Computed values

Na₂ScSbTe₄ (P2/m, #10)
functional: DFT-PBEsol
calculated band gap: 0.96 eV

CsCdAs (P4/nmm, #129)
functional: DFT (LDA)
remark: doubtful: it includes the strain energy of another functional's geometry
formation energy: -0.52 eV/atom

YZnIn₂ (P4/mmm, #123)
functional: PET-OMat-S (machine-learned potential)
lowest optical phonon at the zone centre (negative if imaginary): 76.74 cm⁻¹

HfTaNbC2 (Imm2)
functional: DFT-r2SCAN
remark: without LO-TO splitting
highest zone-center phonon: 644 cm-1

ScGa₃InN₅ (Imm2, #44)
functional: DFT-HSE06
calculated band gap: 2.03 eV

SnGeAs₂Se₂ (Pnna, #52)
functional: BEEF-vdW
formation energy: -0.19 eV/atom

alpha-TeO₂
functional: DFT-r2SCAN
lattice constant a: 4.845 Å
lattice constant c: 7.703 Å
density: 5.863 g/cm³
mean distance to the nearest neighbour: 1.885 Å
shortest distance from O to its first shell of neighbours: 1.885 Å
longest distance from O to its first shell of neighbours: 2.126 Å
experimental value: a = 4.812, c = 7.615 Å (tetragonal, powder, XRD Rietveld refinement), density = 6.018 g/cm³ (tetragonal, 298 K, X-ray density)

Ca₄AsP₁₁ (P1, #1), ε_biax = -1% in the (100) plane
functional: DFT-HSE06
calculated band gap: 1.77 eV

AgZnVO₄ (I4̄, #82), ε_biax = +1.6% in the (100) plane
functional: DFT-r2SCAN
volume: 15.4 Å³/atom

MgHg₂Zn₃S₆ (P3m1, #156)
functional: DFT-r2SCAN
remark: without LO-TO splitting
highest zone-center phonon: 388 cm-1

SnC (P4₂/mnm, #136), uniaxial strain ∥ [001]: +0.5%
functional: MACE-MPA-0 (machine-learned potential)
energy relative to the unstrained cell: 0.190 meV/atom
uniaxial stress, positive in tension: 0.706 GPa

Pb₂Sn₂SSe₃ (Pmm2, #25)
functional: DFT-r2SCAN
longest distance from Se to its first shell of neighbours: 3.226 Å

SrTl₂P₂ (P6₃/mmc, #194)
functional: optPBE-vdW
volume: 29.1 Å³/atom

cubic Mn₂RuSn (F4̄3m, #216)
functional: r2SCAN+rVV10
magnetic moment: 2.00 μB/atom

Ga₄N₃As (P3m1, #156), +3% biaxial strain in (101̄0), no Poisson relaxation
functional: HSE12
density of states within about 0.2 eV of the Fermi level: 0.062 states/eV per atom

TiPd₃Au₂ (Cmmm, #65)
functional: DFT-HSE06
density of states within about 0.2 eV of the Fermi level: 0.344 states/eV per atom